Crystal	System	Functional	Remark	Result
O/Ru(10-15) adlayer system with atomic O	1.35 nm² of surface per periodic cell	rev-vdW-DF2	the surface itself rearranges; lies above a mixture of thinner and denser layers in rev-vdW-DF2	average formation energy per adsorbate at a coverage of 20.7 nm⁻², relative to gas-phase O2 -1.79 eV
adsorbed atomic aluminum on Al-terminated Ni2Al3(10-11)	1.21 nm² of surface per periodic cell	r2SCAN+rVV10//rev-vdW-DF2	not checked against measurements	adlayer formation energy per adsorbate at 0.8/nm², with bulk Al as the reference state 0.00 eV; adlayer formation energy per adsorbate at 2.5/nm², with bulk Al as the reference state -0.12 eV; adlayer formation energy per adsorbate at 4.1/nm², with bulk Al as the reference state -0.08 eV
H/Rh(211) adlayer system with atomic H	1.07 nm² of surface per periodic cell	RPBE//rev-vdW-DF2	lies above a mixture of thinner and denser layers in rev-vdW-DF2	average formation energy per adsorbate at a coverage of 15.0 nm⁻², relative to gas-phase H2 -0.31 eV
an adlayer of atomic I on Si-terminated C49-TiSi2(021) (axes a < c < b)	1.36 nm² cell	rev-vdW-DF2	not checked against measurements	average formation energy per adsorbate at a coverage of 0.7 nm⁻², relative to gas-phase I2 -1.70 eV; average formation energy per adsorbate at a coverage of 1.5 nm⁻², relative to gas-phase I2 -1.69 eV; average formation energy per adsorbate at a coverage of 2.2 nm⁻², relative to gas-phase I2 -1.66 eV; average formation energy per adsorbate at a coverage of 2.9 nm⁻², relative to gas-phase I2 -1.59 eV; average formation energy per adsorbate at a coverage of 3.7 nm⁻², relative to gas-phase I2 -1.55 eV; average formation energy per adsorbate at a coverage of 5.9 nm⁻², relative to gas-phase I2 -1.47 eV
layer of adsorbed cyclopentadienyl (Cp) on the Si-terminated (111) surface of CoSi2	1.12 nm² of surface per periodic cell	optB88-vdW//rev-vdW-DF2	not checked against measurements	mean formation energy per adsorbate at 0.9 per nm², against CH4(g) and H2(g) 5.47 eV; mean formation energy per adsorbate at 1.8 per nm², against CH4(g) and H2(g) 5.53 eV; mean formation energy per adsorbate at 2.7 per nm², against CH4(g) and H2(g) 5.57 eV
layer of adsorbed cyclopentadienyl (Cp) on the Si-terminated (111) surface of NiSi2	1.15 nm² of surface per periodic cell	RPBE//rev-vdW-DF2	not checked against measurements	mean formation energy per adsorbate at 0.9 per nm², against CH4(g) and H2(g) 6.52 eV; mean formation energy per adsorbate at 1.7 per nm², against CH4(g) and H2(g) 6.74 eV; mean formation energy per adsorbate at 2.6 per nm², against CH4(g) and H2(g) 6.91 eV; mean formation energy per adsorbate at 3.5 per nm², against CH4(g) and H2(g) 7.05 eV; mean formation energy per adsorbate at 4.3 per nm², against CH4(g) and H2(g) 7.25 eV; mean formation energy per adsorbate at 5.2 per nm², against CH4(g) and H2(g) 7.43 eV
adsorbed NH on the (111) surface of platinum	1.29 nm² of surface per periodic cell	r2SCAN+rVV10//rev-vdW-DF2	-	mean formation energy per adsorbate at 0.8 per nm², against NH3(g) and H2(g) 0.06 eV; mean formation energy per adsorbate at 2.3 per nm², against NH3(g) and H2(g) 0.15 eV; mean formation energy per adsorbate at 4.7 per nm², against NH3(g) and H2(g) 0.39 eV; mean formation energy per adsorbate at 7.0 per nm², against NH3(g) and H2(g) 0.67 eV; mean formation energy per adsorbate at 14.8 per nm², against NH3(g) and H2(g) 1.92 eV
Al/Ir(100) adlayer system with atomic Al	1.19 nm² of surface per periodic cell	optB88-vdW//rev-vdW-DF2	not checked against measurements	adlayer formation energy per adsorbate at 11.8/nm², with bulk Al as the reference state -1.51 eV; adlayer formation energy per adsorbate at 13.4/nm², with bulk Al as the reference state -1.37 eV